Calculated properties

m-HfO2, Sn_Hf-Sn_Hf, charge -1, spin 1/2, about C1 symmetry, nucleus: O with 2 Sn at 2.05 to 2.43 Å and 2 Hf at 2.16 to 2.22 Å, 2.43 Å from the atom with the most spin / DFT-HSE06 (remark: this charge is never the stable one) / net p spin on the atom (in its PAW sphere) 0.024 electrons
β-Ga2O3 in No. 12, Zn_Ga-Fe_Ga, charge +1, spin 3/2, on the Ga site with 4 O at a mean 1.84 Å and the Ga site with 6 O at a mean 2.00 Å, about C1 symmetry, nucleus: O with 1 Fe at 1.81 Å and 2 Ga at 1.93 to 2.07 Å, 1.81 Å from the atom with the most spin / DFT-HSE06 (remark: the ground state is unsure) / net p spin on the atom (in its PAW sphere) 0.035 electrons
wurtzite AlN in No. 186, point defect W_Al, charge 0, spin 3/2, about Cs symmetry, nucleus: N with 3 Al at 1.86 to 1.88 Å and 1 W at 2.18 Å, 2.18 Å from the atom with the most spin / DFT-HSE06 (remark: the ground state is unsure) / net p spin on the atom (in its PAW sphere) 0.058 electrons
ordered Hf0.5Zr0.5O2 in No. 7, Mg_Hf-C_O, polar orthorhombic phase, Hf and Zr in alternate (001) planes, charge -1, spin 1/2, on the O site with 2 Hf and 1 Zr at a mean 2.11 Å, about C1 symmetry, nucleus: O with 2 Zr at 2.10 to 2.21 Å, 1 Mg at 2.17 Å and 1 Hf at 2.18 Å, 2.75 Å from the atom with the most spin / DFT-HSE06 / net p spin on the atom (in its PAW sphere) 0.027 electrons